Relaxed structures from a DFT study of the reaction MeOH → OMe* + H* (dissociative adsorption) on bare InAs(110)

They can include metastable forms and reference structures, such as a clean host or a free molecule. Learned potentials proposed many of the starting structures, and made any amorphous part.

A slab (As30CH4In30O), relaxed in r2SCAN+rVV10 with the first 24 atoms held:
66
Lattice="12.9027 0 0 0 12.1648 0 0 0 25" pbc="T T F"
As 2.15 1.718 6.001
As 6.451 1.719 6
As 10.752 1.718 6.001
As 2.151 7.801 6
As 6.451 7.801 6
As 10.752 7.801 6
In 0 0.429 6.724
In 4.301 0.43 6.723
In 8.601 0.43 6.723
In 0 6.512 6.723
In 4.301 6.512 6.723
In 8.602 6.512 6.723
In 2.15 3.001 8.326
In 6.451 3 8.326
In 10.753 3.001 8.326
In 2.151 9.083 8.326
In 6.451 9.083 8.326
In 10.752 9.083 8.326
As 0 4.536 8.421
As 4.301 4.535 8.42
As 8.602 4.535 8.42
As 0 10.617 8.421
As 4.301 10.618 8.421
As 8.602 10.618 8.421
In 4.306 0.019 10.546
As 2.147 7.608 10.545
In 0 0.002 10.564
In 8.605 0.003 10.565
As 2.147 1.557 10.566
As 6.459 1.559 10.57
As 10.756 1.558 10.571
In 4.307 6.068 10.566
In 8.597 6.067 10.57
In 12.891 6.073 10.567
As 6.453 7.624 10.561
As 10.744 7.626 10.563
As 4.302 4.52 12.711
As 8.585 4.523 12.718
As 0.013 4.551 12.727
In 2.166 9.097 12.739
As 0.004 10.62 12.708
As 4.305 10.626 12.65
As 8.599 10.622 12.709
In 2.15 2.985 12.822
In 6.438 2.964 12.843
In 10.754 3.017 12.811
In 6.445 9.093 12.784
In 10.752 9.096 12.786
In 8.577 0.426 14.42
In 12.893 0.439 14.404
In 0.002 6.547 14.404
In 4.341 6.508 14.383
In 8.615 6.515 14.393
In 4.265 0.271 14.532
As 2.142 1.706 15.13
As 10.736 1.714 15.125
As 2.193 7.822 15.082
As 6.469 7.814 15.12
As 10.754 7.826 15.126
As 6.41 1.668 15.152
H 3.546 9.986 15.817
O 4.057 10.754 16.136
C 3.665 11.049 17.488
H 2.622 11.367 17.531
H 4.307 11.858 17.828
H 3.82 10.169 18.113

A slab (As30CH4In30O), relaxed in r2SCAN+rVV10 with the first 24 atoms held:
66
Lattice="12.9027 0 0 0 12.1648 0 0 0 25" pbc="T T F"
As 2.15 1.718 6.001
As 6.451 1.719 6
As 10.752 1.718 6.001
As 2.151 7.801 6
As 6.451 7.801 6
As 10.752 7.801 6
In 0 0.429 6.724
In 4.301 0.43 6.723
In 8.601 0.43 6.723
In 0 6.512 6.723
In 4.301 6.512 6.723
In 8.602 6.512 6.723
In 2.15 3.001 8.326
In 6.451 3 8.326
In 10.753 3.001 8.326
In 2.151 9.083 8.326
In 6.451 9.083 8.326
In 10.752 9.083 8.326
As 0 4.536 8.421
As 4.301 4.535 8.42
As 8.602 4.535 8.42
As 0 10.617 8.421
As 4.301 10.618 8.421
As 8.602 10.618 8.421
As 2.15 1.549 10.565
As 6.45 1.546 10.561
As 10.751 1.545 10.563
In 0.002 6.081 10.561
In 4.304 6.078 10.563
In 8.605 6.084 10.559
As 2.153 7.628 10.56
As 6.453 7.632 10.567
As 10.755 7.633 10.562
In 0.001 12.161 10.565
In 4.298 12.16 10.565
In 8.599 12.16 10.565
As 0.01 4.528 12.697
As 4.303 4.528 12.706
As 8.605 4.539 12.697
As 0.002 10.616 12.711
As 4.297 10.63 12.7
As 8.597 10.619 12.712
In 2.158 2.987 12.811
In 6.458 3.002 12.793
In 10.756 3.008 12.791
In 2.159 9.089 12.788
In 6.437 9.094 12.8
In 10.749 9.09 12.794
In 0.009 0.437 14.399
In 8.609 0.444 14.396
In 4.308 6.507 14.395
In 8.598 6.513 14.393
In 12.889 6.505 14.386
In 4.311 0.35 14.509
As 2.156 1.714 15.129
As 6.464 1.734 15.11
As 10.761 1.725 15.119
As 2.145 7.782 15.106
As 6.45 7.801 15.128
As 10.749 7.8 15.12
O 4.576 11.19 16.422
H 2.75 10.331 16.681
H 5.299 11.574 16.932
C 3.486 10.842 17.298
H 3.045 11.736 17.744
H 3.841 10.158 18.069

A slab (As30CH4In30O), relaxed in r2SCAN+rVV10 with the first 24 atoms held:
66
Lattice="12.9027 0 0 0 12.1648 0 0 0 25" pbc="T T F"
As 2.15 1.718 6.001
As 6.451 1.719 6
As 10.752 1.718 6.001
As 2.15 7.801 6
As 6.451 7.801 6
As 10.752 7.801 6
In 0 0.429 6.724
In 4.301 0.43 6.723
In 8.601 0.43 6.723
In 0 6.512 6.722
In 4.301 6.512 6.723
In 8.602 6.512 6.723
In 2.15 3.001 8.326
In 6.451 3 8.326
In 10.753 3.001 8.326
In 2.151 9.083 8.326
In 6.451 9.083 8.326
In 10.752 9.083 8.326
As 0 4.536 8.421
As 4.301 4.535 8.42
As 8.602 4.535 8.42
As 0 10.617 8.421
As 4.301 10.618 8.421
As 8.602 10.618 8.421
In 4.299 0.012 10.554
In 12.9 0 10.566
As 2.145 1.554 10.568
As 6.454 1.555 10.563
As 10.748 1.555 10.568
In 0.004 6.066 10.572
In 4.297 6.07 10.566
In 8.611 6.074 10.566
As 2.15 7.623 10.558
As 6.454 7.614 10.551
As 10.759 7.626 10.561
In 8.599 12.163 10.566
As 0.016 4.518 12.717
As 4.299 4.514 12.703
As 8.59 4.551 12.723
As 0.001 10.617 12.709
As 4.299 10.633 12.672
As 8.594 10.621 12.714
In 2.164 2.958 12.839
In 6.455 2.985 12.814
In 10.748 3.013 12.805
In 2.161 9.097 12.774
In 6.432 9.097 12.753
In 10.747 9.096 12.783
In 0.015 0.425 14.414
In 8.603 0.441 14.41
In 4.273 6.496 14.378
In 8.592 6.543 14.405
In 12.873 6.511 14.387
In 4.342 0.283 14.557
As 6.46 1.723 15.125
As 10.765 1.716 15.125
As 2.132 7.795 15.096
As 6.405 7.82 15.093
As 10.744 7.827 15.125
As 2.181 1.668 15.153
H 5.005 10.028 15.999
O 4.608 10.877 16.262
H 2.895 9.979 17.056
C 3.681 10.678 17.345
H 3.249 11.652 17.565
H 4.214 10.309 18.222

A slab (As30CH4In30O), relaxed in r2SCAN+rVV10 with the first 24 atoms held:
66
Lattice="12.9027 0 0 0 12.1648 0 0 0 25" pbc="T T F"
As 2.15 1.718 6.001
As 6.451 1.719 6
As 10.752 1.718 6.001
As 2.151 7.801 6
As 6.451 7.801 6
As 10.752 7.801 6
In 0 0.429 6.724
In 4.301 0.43 6.723
In 8.601 0.43 6.723
In 0 6.512 6.723
In 4.301 6.512 6.723
In 8.602 6.512 6.723
In 2.15 3.001 8.326
In 6.451 3 8.326
In 10.753 3.001 8.326
In 2.151 9.083 8.326
In 6.451 9.083 8.326
In 10.752 9.083 8.326
As 0 4.536 8.421
As 4.301 4.535 8.42
As 8.602 4.535 8.42
As 0 10.617 8.421
As 4.301 10.618 8.421
As 8.602 10.618 8.421
As 6.448 1.527 10.531
In 8.614 0 10.556
As 10.759 1.547 10.567
As 2.147 1.552 10.564
In 0.003 6.061 10.571
In 4.293 6.082 10.569
In 8.6 6.083 10.566
As 2.138 7.626 10.559
As 6.449 7.636 10.575
As 10.762 7.619 10.555
In 0.006 12.154 10.575
In 4.282 12.162 10.563
In 6.429 3.062 12.678
As 0.029 4.514 12.713
As 8.607 4.539 12.72
As 4.275 4.561 12.74
As 0.013 10.629 12.733
As 8.61 10.575 12.67
As 4.291 10.651 12.684
In 2.174 2.945 12.832
In 10.764 3.014 12.791
In 2.178 9.087 12.788
In 6.404 9.093 12.821
In 10.78 9.067 12.786
In 8.791 0.332 14.384
In 0.013 0.436 14.447
In 0.017 6.508 14.392
In 8.586 6.539 14.399
In 4.297 6.561 14.435
As 6.385 1.338 14.705
In 3.993 12.142 14.822
As 2.134 7.833 15.133
As 10.76 7.791 15.11
As 2.116 1.757 15.188
As 10.776 1.757 15.158
As 6.456 7.833 15.157
H 6.564 2.299 15.86
O 4.239 10.74 16.259
H 2.406 10.667 17.267
C 3.485 10.793 17.445
H 3.624 11.732 18.001
H 3.802 9.972 18.099

A slab (As30CH4In30O), relaxed in r2SCAN+rVV10 with the first 24 atoms held:
66
Lattice="12.9027 0 0 0 12.1648 0 0 0 25" pbc="T T F"
As 2.15 1.718 6.001
As 6.451 1.719 6
As 10.752 1.718 6.001
As 2.151 7.801 6
As 6.451 7.801 6
As 10.752 7.801 6
In 0 0.429 6.724
In 4.301 0.43 6.723
In 8.601 0.43 6.723
In 0 6.512 6.723
In 4.301 6.512 6.723
In 8.602 6.512 6.723
In 2.15 3.001 8.326
In 6.451 3 8.326
In 10.753 3.001 8.326
In 2.151 9.083 8.326
In 6.451 9.083 8.326
In 10.752 9.083 8.326
As 0 4.536 8.421
As 4.301 4.535 8.42
As 8.602 4.535 8.42
As 0 10.617 8.421
As 4.301 10.618 8.421
As 8.602 10.618 8.421
As 6.448 1.529 10.532
In 4.282 0 10.56
In 8.613 -0.001 10.557
As 10.759 1.547 10.567
As 2.146 1.553 10.565
In 0.003 6.059 10.572
In 4.293 6.083 10.57
In 8.601 6.083 10.566
As 2.137 7.626 10.56
As 6.45 7.636 10.575
As 10.763 7.619 10.554
In 0.006 12.154 10.574
In 6.429 3.064 12.68
As 0.029 4.513 12.714
As 8.608 4.54 12.721
As 4.276 4.565 12.743
As 0.014 10.63 12.732
As 4.293 10.649 12.675
As 8.611 10.574 12.67
In 2.177 2.948 12.832
In 10.764 3.015 12.79
In 2.179 9.088 12.789
In 6.406 9.092 12.822
In 10.782 9.066 12.785
In 8.791 0.334 14.381
In 0.013 0.438 14.443
In 0.018 6.507 14.394
In 8.587 6.541 14.399
In 4.294 6.566 14.44
As 6.385 1.338 14.708
In 3.987 12.145 14.805
As 2.132 7.838 15.136
As 10.762 7.793 15.111
As 2.114 1.76 15.188
As 10.776 1.757 15.157
As 6.457 7.834 15.158
H 6.567 2.299 15.863
O 4.165 10.686 16.193
C 3.605 10.822 17.476
H 2.637 11.348 17.473
H 3.429 9.824 17.894
H 4.272 11.361 18.163

A slab (As30CH4In30O), relaxed in r2SCAN+rVV10 with the first 24 atoms held:
66
Lattice="12.9027 0 0 0 12.1648 0 0 0 25" pbc="T T F"
As 2.15 1.718 6.001
As 6.451 1.719 6
As 10.752 1.718 6.001
As 2.15 7.801 6
As 6.451 7.801 6
As 10.752 7.801 6
In 0 0.429 6.724
In 4.301 0.43 6.723
In 8.601 0.43 6.723
In 0 6.512 6.722
In 4.301 6.512 6.723
In 8.602 6.512 6.723
In 2.15 3.001 8.326
In 6.451 3 8.326
In 10.753 3.001 8.326
In 2.151 9.083 8.326
In 6.451 9.083 8.326
In 10.752 9.083 8.326
As 0 4.536 8.421
As 4.301 4.535 8.42
As 8.602 4.535 8.42
As 0 10.617 8.421
As 4.301 10.618 8.421
As 8.602 10.618 8.421
As 6.449 1.527 10.531
In 8.615 -0.001 10.558
As 10.76 1.546 10.567
As 2.147 1.551 10.562
In 0.003 6.061 10.572
In 4.294 6.083 10.569
In 8.6 6.083 10.567
As 2.138 7.627 10.56
As 6.45 7.636 10.575
As 10.762 7.62 10.555
In 0.007 12.153 10.576
In 4.284 12.162 10.564
In 6.428 3.061 12.679
As 0.027 4.515 12.713
As 8.606 4.538 12.72
As 4.275 4.56 12.739
As 0.015 10.631 12.735
As 8.61 10.574 12.671
As 4.293 10.652 12.686
In 2.173 2.947 12.828
In 10.763 3.013 12.79
In 2.18 9.087 12.789
In 6.405 9.092 12.821
In 10.783 9.067 12.786
In 8.791 0.332 14.384
In 0.015 6.508 14.392
In 8.586 6.539 14.398
In 4.296 6.559 14.435
In 0.014 0.437 14.451
As 6.384 1.336 14.708
In 3.99 12.146 14.821
As 2.134 7.832 15.134
As 10.76 7.792 15.111
As 2.115 1.763 15.185
As 10.775 1.758 15.157
As 6.455 7.832 15.156
H 6.564 2.297 15.862
O 4.191 10.743 16.266
H 2.317 10.698 17.2
C 3.391 10.803 17.421
H 3.522 11.739 17.985
H 3.666 9.976 18.085
